DFT (PBEsol) predicts that SrBaHfVO6 (space group F-43m) (spins alternating (111) planes) has a net magnetization of 0.00 μ_B/atom.

DFT (LDA) predicts that FeIr3 (space group Pm-3m) (+1.6% [001] uniaxial strain, lateral dimensions fixed) has a net magnetization of 0.00 μ_B/atom.

WC gives ZrMnO4 (space group P21/c) a net magnetization of 0.00 μ_B/atom.

DFT (r2SCAN) gives Mn2Fe3Al4 (space group P-3m1) (at 12 GPa) a net magnetization of 1.33 μ_B/atom.

SCAN+rVV10 gives Co5Cr6Fe (space group Immm) a net magnetization of 1.46 μ_B/atom.

DFT (PBEsol) gives FeIr4SnZn2 (space group P4/mmm) a net magnetization of 0.54 μ_B/atom.

DFT (PBEsol) predicts that LiS2Sm (space group R-3m) has a net magnetization of 1.25 μ_B/atom.

rev-vdW-DF2 gives HfPt2Se8V (space group P2/m) (magnetic ordering: ferromagnetic) a net magnetization of 0.09 μ_B/atom.

Experiment gives GaMn2Ru (C1b, F-43m) a saturation moment per atom of 0.1 μB (cubic film). PBEsol+SOC gives GaMn2Ru (space group P4/mmm) (pressurized to 8 GPa) a net magnetization of 0.00 μ_B/atom.

DFT (PBEsol) predicts that Gd2O2Sb (space group I4/mmm) has a net magnetization of 2.79 μ_B/atom.

When AlCo2Nb (Fm-3m) is measured, the saturation moment per atom is 0.338 μB (at 4.2 or 5 K). hybrid DFT (HSE06) gives Heusler AlCo2Nb (space group Fm-3m) a net magnetization of 0.50 μ_B/atom.

hybrid DFT (HSE06) predicts that Sr3MnFeO7 (space group Cmmm) has a net magnetization of 0.58 μ_B/atom.

DFT (r2SCAN) predicts that CoMoO6Te (space group P2_12_12) (remark: not the ground state) has a net magnetization of 0.33 μ_B/atom.

MN15-L gives Se3TeV2 (space group R3m) a net magnetization of 0.35 μ_B/atom.

hybrid DFT (HSE06) predicts that CoMn4Nb (space group F-43m) (remark: doubtful: the cell isn't fully relaxed) has a net magnetization of 2.52 μ_B/atom.

DFT (PBEsol) gives Fe2Mn (space group C2/m) (+1.5% uniaxial strain along [010]) a net magnetization of 0.00 μ_B/atom.

DFT (r2SCAN) gives Se3V2 (space group P-31c) (keeping the Cr2Se3 lattice) a net magnetization of 0.80 μ_B/atom.

hybrid DFT (HSE06) gives FeO6RuSr2 (space group C2/m) a net magnetization of 0.80 μ_B/atom.

DFT (PBEsol) gives Fe8Nb3Ta (space group R3m) (magnetic ordering: ferromagnetic) a net magnetization of 0.59 μ_B/atom.

DFT (r2SCAN) predicts that AlFe8Ti3 (space group P3m1) (remark: doubtful) has a net magnetization of 1.17 μ_B/atom.

DFT (PBEsol) gives CaFeO6Te (space group P312) (120-degree spiral spin configuration) a net magnetization of 0.00 μ_B/atom.

MS-B86bl gives Rh3Ru5 (space group Im-3m) a net magnetization of 0.67 μ_B/atom.

DFT (LDA) gives Ti2Co (space group I4/mmm) a net magnetization of 0.00 μ_B/atom.

hybrid DFT (HSE06) predicts that Ba4NiO8Ta (space group Cmmm) has a net magnetization of 0.07 μ_B/atom.

DFT (r2SCAN) gives L12 Co3Ti (+1.5% [111] uniaxial strain, lateral dimensions fixed) (remark: doubtful) a net magnetization of 0.70 μ_B/atom.

LDA+SOC predicts that Mn2FePtPd2 (space group P4mm) (remark: not the ground state) has a net magnetization of 1.91 μ_B/atom.

DFT (PBEsol) gives Co5Ni5Pd2 (space group C2/m) ((010) plane strained biaxially by -1%) a net magnetization of 1.03 μ_B/atom.

DFT (r2SCAN) predicts that FeMnNi4Pt2 (space group Pmm2) has a net magnetization of 1.33 μ_B/atom.

DFT (r2SCAN) predicts that AgFeO6Ta (space group P312) (keeping the TaRuAgO6 lattice) has a net magnetization of 0.26 μ_B/atom.

vdW-DF-C09 predicts that Fe6GaAl5 (space group Cmmm) (spins ferromagnetic) has a net magnetization of 0.34 μ_B/atom.

DFT (PBEsol) gives wurtzite MnTe ((10-10) plane strained biaxially by -2%) (remark: not the ground state) a net magnetization of 2.45 μ_B/atom.

v2-sregTM gives Ni4Pt (space group I4/m) ((001) plane strained biaxially by +1.6%) a net magnetization of 0.63 μ_B/atom.